First-principles data

formula & system & theory & remark & minimum bond distance r$_{min}$(O–Al) [Å] & max. O-Al bond distance [Å] \\
\hline
amorphous Al2O3 with 7.2 F per nm² & surface O atom (bonded to 3 Al; 3.7 Å below the adsorbate-free surface's top heavy atom) beside reacted GaMe3 (split into C2H6Ga (on F) and CH3 (on Al)), coverage 0.90 per nm² & r2SCAN+rVV10 & one small patch, and a learned potential made the glass; the surface is metastable, as it has a lower form; other products may be lower & 1.79 & 1.85 \\